{"compound": "Hf2ZrTaW4Si4", "space_group": "Amm2", "system": "periodic 1/1 multilayer", "method": "r2SCAN meta-GGA", "volume [Å3/atom]": 15.9}